Simulation summary

Compound; Symmetry; Case; Method; Remark; Result
yttrium zirconium arsenide (Y2ZrAs3); I4/mmm; -; WC; doubtful: it includes the strain energy of another functional's geometry; energy of formation -1.4 eV per atom
intermetallic WPd2; Immm; +3% equibiaxial strain in (001), other strain components zero; AM05; -; "density of states within about 0.2 eV of the Fermi level 0.602 states/eV per atom; mean Fermi velocity 4.866 10⁵ m/s; energy relative to the unstrained cell 48.15 meV/atom; mean in-plane stress, positive in tension 16.58 GPa"